Computed values

| crystal | space group | case | theory | remark | result |
|---|---|---|---|---|---|
| Ag2 Cd1 Se1 Si1 Te3 | Cm, No. 8 | biaxial ε∥ = -3.6%, (100) plane | PBEsol | without LO-TO splitting | ω_max(Γ) 391 cm^-1 |
| Al2 As2 In1 Sb1 | P3m1, No. 156 | - | PBEsol | - | transverse sound velocity vt of the polycrystalline aggregate 2.585 km s⁻¹; θD from elastic constants 287.3 K |
| Ge1 Ir1 Mg1 Sc1 | F4̄3m, No. 216 | - | MS0 | - | calculated lowest direct band-gap energy E_dir 0.455 eV |
| ordered Hf₀.₅Zr₀.₅O₂ | Pc, No. 7 | - | r2SCAN+D3(BJ)-ATM | doubtful: it includes the strain energy of another functional's geometry | mixing energy relative to HfO₂ and ZrO₂ in the Pca21 structure 0.026 meV atom⁻¹ |